DFT results

Formula; Symmetry; Functional; Remark; Direct absorption onset at α = 1 μm⁻¹ [eV]; Calculated optical absorption onset relative to Eg [eV]; Direct absorption onset at α = 10 μm⁻¹ [eV]; α_dir(589 nm) [per μm]; Maximum theoretical PV efficiency for a 0.5-micrometer-thick absorber (direct absorption only) [%]
LiHoO2; P2_1/c; r2SCAN shifted to the HSE06 gap; 4f levels left out; 5.89; 0.19; 6.77; 0.00; 0.0